Simulation summary

zinc-blende GaSb (No. 216), point defect v_Sb, charge -1, atom: Sb with 4 Ga at 2.64 to 2.70 Å, 4.3 Å from the defect
functional: r2SCAN ΔSCF
remark: such values missed their lab check, which had only other elements; metastable, as the same atoms form a lower defect; one k-point can split like atoms by about 0.3 eV
Sb 3d XPS chemical shift relative to the defect-free host: -0.36 eV
Sb 3d initial-state CLS vs. defect-free bulk: -0.30 eV
final-state relaxation contribution to the Sb 3d BE shift from the perfect-lattice value: -0.06 eV